Simulation summary

1. germanium, phosphorus–vacancy defect pair (P$_{\mathrm{Ge}}$–Vac$_{\mathrm{Ge}}$), at the measured lattice, charge 0, spin 1/2, about Cs symmetry, nucleus: Ge with 4 Ge at 2.44 to 2.48 Å, 2.48 Å from the atom with the most spin, mean of 2 alike: DFT-HSE06 (remark: probably depends on the cell's size; sensitive to the k-mesh; rough, as it's sensitive to the k-mesh; the isotropic part lacks core polarization) isotropic ⁷³Ge hyperfine coupling a -6.13 MHz, axial ⁷³Ge hyperfine coupling b (A∥ = a + 2b) -2.45 MHz
2. rutile germanium(IV) oxide (P4$_{2}$/mnm), ruthenium-for-germanium substitution, charge 0, spin 1, about D2h symmetry, nucleus: Ge with 6 O at 1.88 to 1.91 Å, 3.44 Å from the atom with the most spin, mean of 4 alike: DD-PBE0 on HSE06 geometries (remark: the isotropic part lacks core polarization) isotropic ⁷³Ge hyperfine coupling a 1.01 MHz, axial ⁷³Ge hyperfine coupling b (A∥ = a + 2b) -0.04 MHz